At the r2SCAN+rVV10 level, Fr$_{2}$PdBr$_{2}$Cl$_{2}$ (No. 65) shows a volume of 40 Å³ per atom.
According to DFT-PBE, KBaYCl$_{6}$ (No. 163) has a volume of 35 Å³ per atom.